Calculated properties

Task: estimate the r2SCAN-D4/SMD//B3LYP-D4 result for the Sn-N bond-breaking reaction in wet etching of an oxidized tin nitride surface (modeled as the cluster Sn(OH)3-NHSn(OH)3) by aqueous OH⁻ (hydrolysis in 1 M etchant with 3 extra explicit solvent waters) (remark: this method missed its lab check; the change with temperature is unreliable; the metal has fewer neighbors than in many solids, so may react far more easily than its film; the metal may hold too few waters; ωB97M-V's barriers on metals are below measured ones; forms with a further bridge, which can be much lower, were left out).
Answer: per-bond log10 TST rate (rate in s⁻¹) for 1 M etchant at T = 80 °C 3.2

Q: What does r2SCAN-D4/SMD//B3LYP-D4 give for the aqueous oxidation of the Ge-Si bond of GeH2-Si on an edge of a ten-atom cage cut from silicon and capped with H, as on a (100) face, with Si elsewhere (a cluster model of SiGe) by peracetic acid (extra explicit H2O: 3, etchant: 1 mol/L, reaction type: multistep oxidation) (remark: this method missed its lab check; the change with temperature is unreliable; ωB97M-V's barriers for Ge and SiGe are far above those from measured etch rates)?
A: The per-bond log10 TST rate (rate in s⁻¹) for 1 M etchant at T = 80 °C is -2.4.

Q: What does PBE0-D3(BJ)/SMD//B3LYP-D4 give for the cleavage of the Ge–Si bond by aqueous F⁻ in the GeH2(SiH3)-SiH3 cluster model of SiGe (cluster-continuum, 1 added explicit waters, etchant at 1 M, direct pathway without adduct intermediate) (remark: this method missed its lab check; the change with temperature is unreliable; with so few waters the barrier may be far off; ωB97M-V's barriers for Ge and SiGe are far above those from measured etch rates)?
A: The per-bond log10 TST rate (rate in s⁻¹) for 1 M etchant at T = 80 °C is -8.5.

Q: What does PBE0-D3(BJ)/SMD//B3LYP-D4 give for the aqueous oxidation of the Ge-Ge bond of GeH3-GeH3 (a cluster model of germanium) by H2SO5 (concerted oxidation pathway, 3 extra explicit waters, 1 mol L⁻¹ pre-associated etchant) (remark: this method missed its lab check; the change with temperature is unreliable; B3LYP-D4 and ωB97M-V disagree, so the saddle may be misplaced; ωB97M-V's barriers for Ge and SiGe are far above those from measured etch rates)?
A: The decadic logarithm of the Eyring–Polanyi rate per bond in s⁻¹ at 80 °C with the pre-formed etchant complex at 1 mol dm⁻³ is -6.6 and the decadic logarithm of the Eyring–Polanyi rate per bond in s⁻¹ at 130 °C with the pre-formed etchant complex at 1 mol dm⁻³ is -5.2.

Task: estimate the LC-ωPBE-D3(BJ)/SMD//B3LYP-D4 result for Si–N bond cleavage by H3PO4 together with H3O⁺ in the silicon nitride cluster model Si(NHSiH3)2(OH)-NHSiH3 in aqueous solution (3 additional explicit water molecules, 1 M preassociated etchant, associative pathway) (remark: this method missed its lab check; the change with temperature is unreliable; ωB97M-V's Si-N barriers are far below those from measured etch rates).
Answer: decadic logarithm of the Eyring–Polanyi rate per bond in s⁻¹ at 80 °C with the pre-formed etchant complex at 1 mol dm⁻³ 5.3 and decadic logarithm of the Eyring–Polanyi rate per bond in s⁻¹ at 160 °C with the pre-formed etchant complex at 1 mol dm⁻³ 4.7

Q: What does r2SCAN-D4/SMD//B3LYP-D4 give for H3PO4-mediated Zr–O bond scission in the ZrO2 model cluster Zr(OH)3-OZr(OH)3 in water (1 more explicit water molecule(s), etchant 1 M, mechanism in which the metal first takes up the new group) (remark: this method missed its lab check; the change with temperature is unreliable; the metal has fewer neighbors than in many solids, so may react far more easily than its film; the metal may hold too few waters; ωB97M-V's barriers on metals are below measured ones; forms with a further bridge, which can be much lower, were left out)?
A: The per-bond log10 TST rate (rate in s⁻¹) for 1 M etchant at T = 80 °C is 4.6 and the per-bond log10 TST rate (rate in s⁻¹) for 1 M etchant at T = 160 °C is 5.7.

Task: estimate the ωB97M-V/C-PCM//B3LYP-D4 result for water-induced Si–Si bond scission in the Si(OH)3-SiH2F cluster model of silicon in aqueous solution (in neat water with 3 additional explicit waters, associative route) (remark: this method missed its lab check; the change with temperature is unreliable).
Answer: decadic logarithm of the Eyring–Polanyi rate per bond in s⁻¹ at 80 °C in neat water -4.1 and decadic logarithm of the Eyring–Polanyi rate per bond in s⁻¹ at 160 °C in neat water -2.7

Task: estimate the r2SCAN-D4/SMD//B3LYP-D4 result for the aqueous cleavage of the Ge-Ge bond of Ge(GeH3)(OH)2-GeH3 (a cluster model of germanium) by HF2⁻ (6 further explicit waters, etchant at 1 mol/L, associative path) (remark: this method missed its lab check; the change with temperature is unreliable; ωB97M-V's barriers for Ge and SiGe are far above those from measured etch rates).
Answer: per-bond log10 TST rate (rate in s⁻¹) for 1 M etchant at T = 80 °C -5.8

Q: What does ωB97M-V/C-PCM//B3LYP-D4 give for the aqueous cleavage of the Si-N bond of Si(OSiH3)3-NHSiH3 (a cluster model of silicon oxynitride) by HO2⁻ (keeping its O-O bond) (3 added explicit waters, c(etchant) = 1 mol/L, along the associative path) (remark: this method missed its lab check; the change with temperature is unreliable; ωB97M-V's Si-N barriers are far below those from measured etch rates)?
A: The per-bond log10 TST rate (rate in s⁻¹) for 1 M etchant at T = 80 °C is 6.6.

Task: estimate the PBE0-D3(BJ)/SMD//B3LYP-D4 result for H3PO4-assisted hydrolysis of the Si–O bond in the SiO2 cluster model Si(OH)3-OSi(OH)F2 in aqueous solution (3 added explicit waters, c(etchant) = 1 mol/L, along the associative path) (remark: this method missed its lab check).
Answer: per-bond log10 TST rate (rate in s⁻¹) for 1 M etchant at T = 25 °C 0.1

Q: What does ωB97M-V/SMD//B3LYP-D4 give for H2O2 oxidation of the Ge–Ge linkage of Ge(GeH3)2(OH)-GeH3 (a molecular model of germanium) in water (concerted oxidation with 3 additional explicit waters, etchant concentration 1 mol L⁻¹) (remark: this method missed its lab check; the change with temperature is unreliable; ωB97M-V's barriers for Ge and SiGe are far above those from measured etch rates)?
A: The per-bond log10 TST rate (rate in s⁻¹) for 1 M etchant at T = 80 °C is -11.0.

Task: estimate the PBE0-D3(BJ)/SMD//B3LYP-D4 result for the GeF3-NHGe(OH)3 + HCl reaction in water (Ge–N cleavage, cluster model of an oxidized Ge nitride surface) (3 additional explicit water molecules, 1 M preassociated etchant, associative pathway) (remark: this method missed its lab check; the change with temperature is unreliable; rough, as its top isn't a saddle).
Answer: decadic logarithm of the Eyring–Polanyi rate per bond in s⁻¹ at 80 °C with the pre-formed etchant complex at 1 mol dm⁻³ 6.0